DFT results

[HSE06 hybrid DFT] Sr2MgZrO5 (space group Ima2): computed energy band gap = 4.85 eV
[r2SCAN meta-GGA] CuMnF6 (space group Imma): largest atom-resolved magnetic moment = 2.44 μ_B, saturation magnetization = 0.00 T, energetic preference for ferromagnetism over the lowest-lying alternative ordering = -15 meV per magnetic atom
[HSE06 hybrid DFT] MoYBO6 (space group #4): computed energy band gap = 4.69 eV
[HSE06 hybrid DFT] SrRaSF2 (space group #129): computed smallest direct band-gap energy Eg,dir = 4.41 eV
[r2SCAN+rVV10] Ba2RuPo6 (space group Fm-3m): largest atom-resolved magnetic moment = 0.58 μ_B, saturation magnetization = 0.00 T, absolute value of the spin polarization at EF = 0.0 %, energetic preference for ferromagnetism over the lowest-lying alternative ordering = -5.9 meV per magnetic atom
[r2SCAN+U] Fe2BiRbO5 (space group #13): ρ_calc = 5.86 g/cc, energy relative to competing phases = -25 meV atom⁻¹
[r2SCAN+U fit to orders, Monte Carlo] MgNi3O4 (space group Pm-3m): T_N from exchange constants fitted to spin-configuration energies = 337 K
[r2SCAN+rVV10] TiIn2Cl6 (space group #225): ρ_calc = 3.59 g/cc, energy relative to competing phases = 2 meV atom⁻¹, cohesive energy = 3.56 eV atom⁻¹
[r2SCAN meta-GGA] Ru3RhGe4 (space group R3): largest atom-resolved magnetic moment = 0.27 μ_B, saturation magnetization = 0.10 T, absolute value of the spin polarization at EF = 82 %, energetic preference for ferromagnetism over the lowest-lying alternative ordering = 8.4 meV per magnetic atom
[PBE+U] Mn3Cd2O8 (space group #12): largest atom-resolved magnetic moment = 2.83 μ_B, saturation magnetization = 0.68 T, energetic preference for ferromagnetism over the lowest-lying alternative ordering = 1 meV per magnetic atom
[DFT (PBE)] BaGeO3 (space group P212121): ρ_calc = 4.85 g/cc, energy relative to competing phases = -38 meV atom⁻¹, cohesive energy = 5.27 eV atom⁻¹ [observed: BaGeO3 (hexagonal): density 4.73 g/cm³]
[HSE06+D3] BeGeF4 (space group #146): computed smallest direct band-gap energy Eg,dir = 6.70 eV, ρ_calc = 3.04 g/cc
[r2SCAN meta-GGA] thiospinel nickel cobalt sulfide: net magnetization = 0.00 Bohr magnetons per atom
[DFT (PBE)] IrMnSi (space group #62): ρ_calc = 10.78 g/cc, energy relative to competing phases = -27 meV atom⁻¹, cohesive energy = 5.79 eV atom⁻¹, D(EF) = 0.09 per eV per atom
[r2SCAN+U] VFe3O6 (space group #5): largest atom-resolved magnetic moment = 3.91 μ_B, saturation magnetization = 0.00 T
[r2SCAN meta-GGA] NiBa8 (space group #187): mean atomic volume = 58.6 Å^3/atom